Task: estimate the DFT (LDA) result for Cd2Mg6S5Se3 [P3m1] (remark: doubtful: it includes the strain energy of another functional's geometry).
Answer: energy of formation -1.21 eV per atom

Q: What does MACE-MPA-0 (machine-learned potential) give for LaRh2Ge2 [I4/mmm]?
A: The energy of formation is -0.92 eV per atom.

Task: estimate the DFT (LDA) result for triclinic LuAg2GaO4 [P1] (remark: doubtful: it includes the strain energy of another functional's geometry).
Answer: energy of formation -1.91 eV per atom

Q: What does optB88-vdW give for trigonal In2NSb [P3m1]?
A: The energy of formation is 0.20 eV per atom.

Task: estimate the DFT-r2SCAN result for orthorhombic IrPdSi2 [Pmn2_1].
Answer: energy of formation -0.67 eV per atom

Q: What does DFT (LDA) give for monoclinic TiMoS4 [Pm] (remark: doubtful: it includes the strain energy of another functional's geometry)?
A: The energy of formation is -1.15 eV per atom.

Task: estimate the DFT (LDA) result for PbSi5Ge5C [Cm] (remark: doubtful: it includes the strain energy of another functional's geometry).
Answer: energy of formation 0.17 eV per atom

Task: estimate the LAK result for Mo2N [P63/mmc] (remark: doubtful: it includes the strain energy of another functional's geometry).
Answer: energy of formation -0.29 eV per atom
As measured, Mo2N (phase not stated) has a formation enthalpy of -19.5 kcal/mol (298.15 K, combustion calorimetry).

Task: estimate the DFT (LDA) result for tetragonal CdSnO2 [I4mm].
Answer: energy of formation -1.47 eV per atom

Q: What does PET-OMat-S (machine-learned potential) give for rhombohedral LiBiSe2 [R-3m]?
A: The energy of formation is -0.72 eV per atom.

Task: estimate the rSCAN result for B2 TaRu.
Answer: energy of formation -0.30 eV per atom

Task: estimate the PET-OMat-S (machine-learned potential) result for tetragonal W6PtAl [P-4m2].
Answer: energy of formation -0.01 eV per atom

Q: What does PBE+U give for tetragonal Li6MnO5 [I4mm]?
A: The energy of formation is -2.08 eV per atom.

Q: What does DFT-PBE give for trigonal PdCr2RuP4 [P-3m1]?
A: The energy of formation is -0.40 eV per atom.

Q: What does DFT-PBEsol give for WMoO6 [P4/nmm]?
A: The energy of formation is -2.08 eV per atom.

Task: estimate the DFT-r2SCAN result for orthorhombic Ag3In3SnSb [Pmm2] (remark: doubtful: it includes the strain energy of another functional's geometry).
Answer: energy of formation 0.11 eV per atom